r²SCAN on HSE06 geometries gives a Cr(Si) center in low quartz (SiO2) (charge -1, spin 3/2, about C2 symmetry, nucleus: O with 2 Si at 1.60 to 1.63 Å, 3.62 Å from the atom with the most spin, mean of 2 alike) a quadrupole coupling eQVzz/h of ¹⁷O of -5.35 MHz and a net spin on the atom (in its Voronoi cell) of 0.002 electrons.